GeCO4 (space group I-4) / optB86b-vdW / formation energy per atom -1.42 eV per atom
In4BPSb4 (space group R3m) / LDA (remark: doubtful: it includes the strain energy of another functional's geometry) / formation energy per atom 0.31 eV per atom
Ag4Cd4Bi (space group I4/mmm) / HSE06 / formation energy per atom -0.02 eV per atom
Rb2Li4Ac2BiSb3 (space group Cm) / GGA-PBEsol / formation energy per atom -0.77 eV per atom
RhPtAl2 (space group P4/mmm) / PET-OMat-S (machine-learned potential) / formation energy per atom -1.02 eV per atom
Zn4SeSTe2 (space group I-4) / r²SCAN / formation energy per atom -0.71 eV per atom
AgHgAl2O4 (space group P-6m2) / LDA / formation energy per atom -2.27 eV per atom
NiGa3 (space group P42/mnm) / HSE06 / formation energy per atom -0.23 eV per atom
Pb4CdSnS6 (space group P2/m) / optB86b-vdW (remark: doubtful: it includes the strain energy of another functional's geometry) / formation energy per atom -0.65 eV per atom
NbVPt6 (space group P4/mmm) / GGA-PBEsol / formation energy per atom -0.51 eV per atom
Na2ThSb2 (space group P-3m1) / MACE-MPA-0 (machine-learned potential) / formation energy per atom -0.61 eV per atom
ordered In0.25Ga0.75S (space group R3m) / MS0 (remark: doubtful: it includes the strain energy of another functional's geometry) / formation energy per atom -0.61 eV per atom
TaTiNb5Pd (space group Immm) / MS-B86bl (remark: doubtful: it includes the strain energy of another functional's geometry) / formation energy per atom -0.06 eV per atom
Ni5Li2Sn (space group I4/mmm) / vdW-DF-cx (remark: doubtful: it includes the strain energy of another functional's geometry) / formation energy per atom 0.05 eV per atom
TaAg3 (space group P4/nmm) / LDA (remark: doubtful: it includes the strain energy of another functional's geometry) / formation energy per atom 0.08 eV per atom
Ag2Al2S3Te (space group C2) / LDA (remark: doubtful: it includes the strain energy of another functional's geometry) / formation energy per atom -0.65 eV per atom
ZnIn2Se4 (space group P-42m) / PET-OMat-S (machine-learned potential) / formation energy per atom -0.60 eV per atom
CSe2 (space group P-3m1) / SevenNet-0 (machine-learned potential) (remark: doubtful: it includes the strain energy of another functional's geometry) / formation energy per atom 1.22 eV per atom
Ag3Cd2PO6 (space group C2/m) / HSE06 / formation energy per atom -0.96 eV per atom
LaZnAlGaPb (space group P4mm) / PET-OMAD-S (machine-learned potential) (remark: doubtful: it relaxed to a cell whose proportions differ from the given one's by over 8%) / formation energy per atom -0.25 eV per atom
Rb3NaAu2As2 (space group Pm) / GGA-PBEsol / formation energy per atom -0.43 eV per atom
NbV2As (space group Cmcm) / GGA-PBEsol / formation energy per atom -0.43 eV per atom
Zn2HgP6F6 (space group C2/m) / rVV10 / formation energy per atom -1.22 eV per atom
La3Ni2S6 (space group I4/mmm) / r²SCAN / formation energy per atom -1.72 eV per atom
Fe3Al4 (space group I4/mmm) / r2SCAN+rVV10 / formation energy per atom -0.17 eV per atom
TiMoReTe6 (space group P3m1) / rVV10 / formation energy per atom -0.15 eV per atom
In5PBi2Sb2 (space group I-4m2) / r²SCAN / formation energy per atom -0.16 eV per atom
YPdSi (space group P63/mmc) / PET-OMat-S (machine-learned potential) / formation energy per atom -0.95 eV per atom
Fe6InGe (space group P4/mmm) / GGA-PBEsol / formation energy per atom 0.02 eV per atom
Sn2TiS2Se4 (space group P-3m1) / r2SCAN+rVV10 / formation energy per atom -0.76 eV per atom
Mo3Pd (space group Pm-3n) / SevenNet-0 (machine-learned potential) / formation energy per atom -0.05 eV per atom
NiPdPt6Ge4 (space group Pm) / rev-vdW-DF2 (remark: doubtful: it includes the strain energy of another functional's geometry) / formation energy per atom -0.34 eV per atom